Calculated properties

HSE06+D3 gives Hg2P2Se6 [C2/c] a calculated direct band gap of 1.94 eV, a calculated density of 6.37 g/cm3 and an E_hull (compound itself excluded from the hull) of -36 meV/atom. As measured, it has a density of 6.2 g/cm³ (monoclinic, calculated from X-ray cell).